| Crystal | Space group | Case | Method | Remark | Result |
|---|---|---|---|---|---|
| zinc-blende GeSi | #216 | silicon-site lead, ordered structure, neutral charge state, defect concentration 1×10²⁰ cm⁻³ | r2SCAN + T-matrix and Boltzmann transport | this method missed its lab check; the real, disordered material conducts heat much less well | mean phonon-defect scattering rate (0.5 THz) 0.072 ns⁻¹; mean phonon-defect scattering rate (1 THz) 2.2 ns⁻¹; mean phonon-defect scattering rate (1.5 THz) 110 ns⁻¹; mean phonon-defect scattering rate (2 THz) 100 ns⁻¹; mean phonon-defect scattering rate (3 THz) 53 ns⁻¹; mean phonon-defect scattering rate (4 THz) 54 ns⁻¹ |
| amorphous HfO₂ surface with an OH density of 6.7 nm⁻² | - | reaction C5H13O3Si* + H2O → C5H14O3Si + OH* at a full inhibitor layer of trimethoxy(propyl)silane (bound by Si(nPr)(OMe)3 + H* → SiC5H13O2* + CH4O; 2.5 per nm²), 1.19 nm² supercell | rev-vdW-DF2//r2SCAN+rVV10 | r2SCAN+rVV10 missed its lab check on layers' densities and losses; one patch of a glass that a learned potential made | activation barrier (from the adsorbed state) 0.81 eV; transition-state energy (relative to the separated reactants) 0.24 eV; reaction energy (from the separated reactants to the adsorbed products) -0.06 eV; reaction energy (from the separated reactants to the separated products) 0.76 eV; desorption energy of the gaseous product 0.82 eV |